## cubic diamond (C), neutral C interstitial (C<sub>i</sub>), 32-atom cell
PBE0 results
theoretical occupied-unoccupied gap: 3.158 eV
net spin magnetisation per cell: 2 μB
highest spin moment of any atom: 0.262 μB

## YTaO<sub>4</sub> in I-4m2, neutral O vacancy defect (VO) (next to 1 Ta and 2 Y), 30-atom cell
B3LYP results
theoretical occupied-unoccupied gap: 0.000 eV

## GeSi<sub>11</sub> in P3m1, Al-on-Ge substitution (AlGe), 1 in 4
GGA-PBE results
remark: doubtful: the moment doesn't fit the electron count, so bands are partly filled on this k-mesh
theoretical occupied-unoccupied gap: 0.000 eV

## ordered Sc<sub>0.75</sub>In<sub>0.25</sub>N in I4/mmm, Hg-on-In substitution (HgIn), 1 in 4
PBE0 results
remark: doubtful: a missing or small moment may come from starting with too little spin, or none
theoretical occupied-unoccupied gap: 0.000 eV
net spin magnetisation per cell: 0.001 μB
highest spin moment of any atom: 0.000 μB

## In2AlAsSb2 in P3m1, Ge substituting for In (next to 1 As and 3 Sb), under +2% of biaxial strain in the (0001) plane (on the ordered crystal's own axes), 1 in 8
r²SCAN results
theoretical occupied-unoccupied gap: 0.000 eV

## ordered Ge<sub>0.9375</sub>Si<sub>0.0625</sub> in Pm, P-on-Ge substitution (PGe) (site 7 of 15), 6.67% P
GGA-PBE results
theoretical occupied-unoccupied gap: 0.000 eV

## ordered PbS<sub>0.5</sub>Se<sub>0.5</sub> in R-3m, P-on-S substitution (PS), 25% P
revPBE results
theoretical occupied-unoccupied gap: 0.000 eV

## SiGe in Pmma, neutral Si vacancy, under +3% of biaxial strain in the (010) plane ({110} on the underlying cubic axes), 32-atom cell
GGA-PBEsol results
theoretical occupied-unoccupied gap: 0.000 eV

## ordered In<sub>0.5</sub>Ga<sub>0.5</sub>N in R3m, Pb-on-Ga substitution (PbGa), 1 in 7
GGA-PBE results
theoretical occupied-unoccupied gap: 0.000 eV

## ZrPtSi in Pnma, Pd-on-Pt substitution (PdPt), 1 in 8
GGA-PBE results
theoretical occupied-unoccupied gap: 0.000 eV

## InGa3Al2N6 in P-4m2, Hg substituting for In, 1 in 4
HSE results
theoretical occupied-unoccupied gap: 0.000 eV
highest spin moment of any atom: 0.212 μB

## Pb5Zr3Ti2O15 in Cm, Ga substituting for Pb (site 3 of 5), 1 in 5
r²SCAN results
theoretical occupied-unoccupied gap: 0.982 eV